DFT results

Task: estimate the SOGGA11 result for a vanadium substitutional on Sn in β-NaFeO2-type magnesium tin nitride (1 out of 8).
Answer: total spin moment m_s of the cell 0.925 μ_B and maximum local spin moment 0.668 μ_B

Q: What does HSE06+D3(BJ) give for a neutral vacancy on the As sublattice in monoclinic TeAsI (C2/m) (36 atoms/cell) (remark: doubtful)?
A: The total spin moment m_s of the cell is 1 μ_B.

Q: What does r²SCAN+rVV10 give for a Ge substitutional on Fe in rhombohedral LiLa2FeO6 (R-3) (1 out of 4) (remark: not the ground state)?
A: The total spin moment m_s of the cell is 10 μ_B and the maximum local spin moment is 2.430 μ_B.

Q: What does r²SCAN+D3(BJ) give for a Ge substitutional on Ga in trigonal Ba3Ga3Si2TaO14 (P321) (1 out of 6)?
A: The total spin moment m_s of the cell is 1 μ_B and the maximum local spin moment is 0.179 μ_B.

Task: estimate the TASK result for a Hf substitutional on Ga in chalcopyrite copper gallium telluride (1 out of 8).
Answer: total spin moment m_s of the cell 0.995 μ_B and maximum local spin moment 0.629 μ_B

Task: estimate the BLYP result for Pb substituting for Tl (site 1 of 2) in KNaTl2Br4 (P2/m) (1 in 8).
Answer: total spin moment m_s of the cell 1 μ_B and maximum local spin moment 0.529 μ_B

Task: estimate the rVV10 result for Mo substituting for Hf in 1T-HfSe2 (P-3m1) (1 in 9) (remark: doubtful: the moment doesn't fit the electron count, so bands are partly filled on this k-mesh).
Answer: total spin moment m_s of the cell 2.116 μ_B and maximum local spin moment 1.517 μ_B

Q: What does r²SCAN+D4 give for a Cs substitutional on Ba (10-fold site) in hexagonal Ba4Al5 (P63/mmc) (1 out of 16) (remark: doubtful: the moment doesn't fit the electron count, so bands are partly filled on this k-mesh)?
A: The total spin moment m_s of the cell is 2.415 μ_B and the maximum local spin moment is 0.099 μ_B.

Q: What does LDA give for a Zn substitutional on Ga in tetragonal Ga2Se2Te (I41md) (1 out of 16) (remark: doubtful)?
A: The total spin moment m_s of the cell is 0.491 μ_B and the maximum local spin moment is 0.201 μ_B.

Task: estimate the r²SCAN result for Te substituting for Se in CeSeH (P63/mmc) (1 in 8).
Answer: total spin moment m_s of the cell 7.999 μ_B and maximum local spin moment 0.969 μ_B

Task: estimate the r²SCAN result for Mo substituting for Ta in LiTaCoGa (F-43m) (1 in 8).
Answer: total spin moment m_s of the cell 1 μ_B and maximum local spin moment 0.578 μ_B

Q: What does r²SCAN+D3(BJ) give for an As substitutional on Se (site 5 of 6) in monoclinic Cd3Hg2ZnSe6 (Pm) (1 out of 12) (remark: doubtful: the moment doesn't fit the electron count, so bands are partly filled on this k-mesh)?
A: The total spin moment m_s of the cell is 0.524 μ_B and the maximum local spin moment is 0.140 μ_B.

Q: What does r²SCAN give for a Li substitutional on Mg (site 1 of 3) in monoclinic Mg3ZnO4 (Cm) (1 out of 12)?
A: The total spin moment m_s of the cell is 1 μ_B and the maximum local spin moment is 0.164 μ_B.

Q: What does r²SCAN+SOC give for an Er substitutional on In in delafossite copper indium oxide (R-3m) (1 out of 7)?
A: The total spin moment m_s of the cell is 2.95 μ_B, the maximum local spin moment is 2.839 μ_B and the largest orbital moment magnitude on any atom is 0.937 μ_B.

Task: estimate the GGA-PBEsol result for a neutral B vacancy (3-fold site) in CsB3H8 (Cmcm) (72-atom cell).
Answer: total spin moment m_s of the cell 1 μ_B and maximum local spin moment 0.071 μ_B

Task: estimate the LDA result for Ag substituting for Ca in CaLa2RuO6 (P21/c) (1 in 4).
Answer: total spin moment m_s of the cell 9 μ_B and maximum local spin moment 1.567 μ_B